According to rev-vdW-DF2, SiH2I2 on I-covered, Si-terminated TiSi2(111) (C54 phase, I coverage 5.9 nm⁻²) (1.36 nm² cell) (remark: the layer has a lower arrangement that the search missed) has an adsorbate I–Si bond length of 2.46 angstrom and an adsorbate Si–H bond length of 1.49 angstrom.